| Crystal | System | Method | Remark | Result |
|---|---|---|---|---|
| amorphous In-Zn oxide (In:Zn = 5:1) | In atom (bonded to 6 O at 2.06 to 2.46 Å), defect-free, quenched sample 5 | LAK on r2SCAN geometries | such values missed their lab check, which had only other elements; a learned potential made the glass | quadrupole coupling constant C_Q of ¹¹⁵In 167 MHz |
| Si(100)-(2×1), with one Cl on each dimer atom | etch step ClF3(g) → ClF (near the surface, with no covalent bond to it) + F (held as an anion, near the surface but with no covalent bond to it) + F (on the site's own Si), with the surface's Si-Si parted (the first reaction of ClF3 near the Si-Si dimer bond of (*Si)2(*SiCl)SiCl), 1.18 nm² cell | r2SCAN+rVV10 | - | change in surface-normal dipole per cell at the TS vs. the pre-reaction surface (outward positive) 0.14 e Å; Hirshfeld atomic charge q(Cl) of the reacting atom at the TS 0.43 e; Hirshfeld atomic charge q(F) of the reacting atom at the TS -0.18 e |
| single interstitial Au atom in a-ZrB2 | starting positions at the largest voids, after relaxation, mean over sites | r2SCAN | not checked against measurements; a learned potential made the glass | solution energy referenced to bulk Au 0.91 eV |
| wurtzite AlN | Ge_Al–S_N, charge 0, atom: Al with 3 N at 1.85 to 1.86 Å and 1 S at 2.25 Å, 2.2 Å from the defect | r2SCAN ΔSCF | such values missed their lab check, which had only other elements | Al 2p binding energy shift with respect to the pristine bulk 0.26 eV; initial-state Al 2p binding-energy shift with respect to the pristine crystal 0.37 eV; final-state contribution to the Al 2p core-level shift relative to the perfect crystal -0.11 eV |